Computed values

Crystal; Symmetry; Theory; Result
BaAl8V4O17; P63/mmc; r²SCAN+U; "gain of a spin spiral over the lowest collinear order 4.1 meV per magnetic atom; twist of the spin spiral 424 ° per nm; period of the spin spiral 8 Å; angle from collinear of the spiral's nearest spins that turn 60 °"
ThNiSn; F-43m; r²SCAN; formation energy -0.73 eV/atom